{"compound": "Ta2Cu2In", "space_group": "I4/mmm", "method": "PBEsol", "density of states within about 0.2 eV of the Fermi energy [states/eV per atom]": 0.935, "Drude plasma energy ħω_p averaged over directions [eV]": 4.891, "basal-plane Drude plasma energy ħω_p [eV]": 5.220, "Drude plasma energy ħω_p along the c axis [eV]": 4.154, "⟨ρλ⟩ (orientational average) [10⁻¹⁶ Ω m²]": 8.907, "basal-plane ρλ [10⁻¹⁶ Ω m²]": 8.241}
{"compound": "Zn₂Al", "space_group": "No. 12", "method": "N12", "density of states within about 0.2 eV of the Fermi energy [states/eV per atom]": 0.300}
{"compound": "ZrNi₆Al", "space_group": "No. 123", "system": "(110)-plane biaxial strain: +3%", "method": "PBEsol", "density of states within about 0.2 eV of the Fermi energy [states/eV per atom]": 0.783, "total energy per atom referenced to zero strain [meV atom⁻¹]": 22.31, "mean biaxial stress (tension positive) [GPa]": 9.709}
{"compound": "BaAuZn₂", "space_group": "No. 166", "system": "at the lattice parameters of BaPdZn₂", "method": "r2SCAN+SOC", "density of states within about 0.2 eV of the Fermi energy [states/eV per atom]": 0.622, "Fermi velocity averaged over the Fermi surface [10⁵ m/s]": 5.292}
{"compound": "CsCl-type CoSi", "space_group": "Pm-3m", "system": "-0.5% uniaxial strain along [001]", "method": "PBEsol", "density of states within about 0.2 eV of the Fermi energy [states/eV per atom]": 0.897, "Fermi velocity averaged over the Fermi surface [10⁵ m/s]": 2.588, "spin polarisation near the Fermi level [%]": -52.42, "max. atomic spin moment m_s [μ_B]": 0.473, "total energy per atom referenced to zero strain [meV atom⁻¹]": -0.154, "uniaxial stress (+ tensile, − compressive) [GPa]": 0.403}
{"compound": "MoNiAl₂", "space_group": "No. 99", "method": "MS-B86bl", "density of states within about 0.2 eV of the Fermi energy [states/eV per atom]": 0.501, "Fermi velocity averaged over the Fermi surface [10⁵ m/s]": 4.320}
{"compound": "FeCo2PdN", "space_group": "P4/mmm", "system": "+2.25% shear strain between [110] and [001]", "method": "optB86b-vdW", "density of states within about 0.2 eV of the Fermi energy [states/eV per atom]": 0.948, "spin polarisation near the Fermi level [%]": -60.40, "max. atomic spin moment m_s [μ_B]": 2.644, "total energy per atom referenced to zero strain [meV atom⁻¹]": 1.403, "shear stress τ [GPa]": 1.824}
{"compound": "Ir₂In₂B", "space_group": "No. 71", "method": "PBEsol", "density of states within about 0.2 eV of the Fermi energy [states/eV per atom]": 0.322, "G_Hill [GPa]": 70.72, "VRH Young's modulus [GPa]": 186.2, "Voigt-Reuss-Hill Poisson ratio ν_VRH": 0.316, "longitudinal acoustic velocity (polycrystalline average) [km/s]": 4.458, "isotropic aggregate V_S [km/s]": 2.312}
{"compound": "Ni2PtMn", "space_group": "P4/mmm", "method": "r2SCAN", "density of states within about 0.2 eV of the Fermi energy [states/eV per atom]": 0.507, "Fermi velocity averaged over the Fermi surface [10⁵ m/s]": 4.697, "spin polarisation near the Fermi level [%]": -16.28, "max. atomic spin moment m_s [μ_B]": 3.805}
{"compound": "Pt2CuAl5", "space_group": "Pm", "system": "on the lattice of Ni2CuAl5", "method": "PBEsol", "density of states within about 0.2 eV of the Fermi energy [states/eV per atom]": 0.285}
{"compound": "NbTaW₂Si₂", "space_group": "No. 42", "method": "revTPSS", "density of states within about 0.2 eV of the Fermi energy [states/eV per atom]": 0.756}
{"compound": "TiMoS₂Se₂", "space_group": "No. 187", "method": "HSE06", "density of states within about 0.2 eV of the Fermi energy [states/eV per atom]": 0.224}